Calculated properties

With transition-state theory on ωB97M-V//PBE0-D3(BJ), we obtain for the gas-phase reaction Hf(iBu)(NMe2)3 → HfH(NMe2)3 + Me2C=CH2 (remark: not checked against measurements) a common logarithm of the unimolecular rate coefficient in the high-pressure limit (s⁻¹), 200 °C of -1.1, a common logarithm of the unimolecular rate coefficient in the high-pressure limit (s⁻¹), 300 °C of 1.4 and a common logarithm of the unimolecular rate coefficient in the high-pressure limit (s⁻¹), 400 °C of 3.1.
Calculations on the gas-phase reaction GaEt3 + H2O → GaEt2(OH) + C2H6 with transition-state theory on ωB97M-V//PBE0-D3(BJ) (remark: not checked against measurements; the barrier from the reactants' complex may be much higher) yield a lg(k′/s⁻¹) at 200 °C and 100 Pa coreactant partial pressure, pseudo-first-order of -2.8, a lg(k′/s⁻¹) at 300 °C and 100 Pa coreactant partial pressure, pseudo-first-order of -1.8 and a lg(k′/s⁻¹) at 400 °C and 100 Pa coreactant partial pressure, pseudo-first-order of -1.1.